monoclinic HfO2 in #14, W atom occupying a Hf lattice site, charge -2, spin 1, about C1 symmetry, nucleus: Hf with 7 O at 2.04 to 2.25 Å, 3.45 Å from the atom with the most spin | PBEsol on HSE06 geometries (remark: this charge is never the stable one) | net unpaired spin inside the atomic Voronoi polyhedron 0.014 electrons
amorphous indium gallium zinc oxide with an atomic ratio of In:Ga:Zn = 4:2:3, O atom (bonded to 2 In and 1 Zn; 2.38 Å from the defect) at interstitial H (charge -1; as H on metal; nearest metals In at 1.8 Å, In at 2.2 Å, Zn at 2.4 Å, In at 2.5 Å and In at 3.1 Å) | r2SCAN (remark: such values missed their lab check; a learned potential made the glass; usually not the lowest form at this charge) | ¹⁷O C_Q 5.27 MHz | asymmetry ηQ of the quadrupole coupling tensor 0.04